First-principles data

- HfN5PZn3 (P21): r²SCAN+rVV10 magnetic moment 0.00 μB per atom
- La2NbO5 (C2/m): DFT (r2SCAN) (remark: the magnetic order is undecided) magnetic moment 0.00 μB per atom
- BaGeO2 (P-1): hybrid DFT (HSE06) magnetic moment 0.00 μB per atom
- RuSiTi2 (R-3m): DFT (r2SCAN) magnetic moment 0.00 μB per atom
- Ti3Mn3C (Fd-3m): DFT (PBEsol) (remark: the magnetic order is undecided) magnetic moment 0.10 μB per atom
- AlTiY2 (P21/m): DFT (r2SCAN) magnetic moment 0.06 μB per atom
- antifluorite rubidium(I) oxide (Fm-3m): DFT (r2SCAN) magnetic moment 0.00 μB per atom
- Fe8Mn (I4/mmm): DFT (r2SCAN) magnetic moment 1.88 μB per atom
- PdAl2O4 (palladium aluminate) (P2/m): r²SCAN+rVV10 magnetic moment 0.00 μB per atom
- CuO6Sc3 (P2/c): DFT (r2SCAN) magnetic moment 0.00 μB per atom
- YAl3S6 (P-31m): r²SCAN+rVV10 magnetic moment 0.00 μB per atom
- cubic perovskite sodium metaantimonate: r²SCANh magnetic moment 0.00 μB per atom
- SbSe4Y (Pc): r²SCAN+rVV10 magnetic moment 0.00 μB per atom
- CCuSr (P21/c): DFT (r2SCAN) magnetic moment 0.00 μB per atom
- CoFeGeTi (F-43m): DFT (r2SCAN) magnetic moment 0.00 μB per atom
- Gd2IrO5 (C2/m): r²SCAN+rVV10 (remark: the magnetic order is undecided) magnetic moment 0.00 μB per atom
- Ba2Ru2Sb4Zn (Cmcm): DFT (r2SCAN) magnetic moment 0.00 μB per atom
- Ni16CoFe6Si7O40 (Imm2): DFT (r2SCAN) magnetic moment 0.55 μB per atom
- WNiCu2 (Pmmn): DFT (r2SCAN) magnetic moment 0.00 μB per atom
- BaMnN3Ta (Pna21): DFT (r2SCAN) magnetic moment 0.00 μB per atom
- Li3Mg2Ni2O8Ru (Cmm2): r²SCANh magnetic moment 0.00 μB per atom
- AlHf2IrLi2PtSn (R3m): DFT (r2SCAN) magnetic moment 0.00 μB per atom
- Mg2Na (Fd-3m): DFT (r2SCAN) magnetic moment 0.00 μB per atom
- Au4Cu2La (Pnma): DFT (r2SCAN) magnetic moment 0.00 μB per atom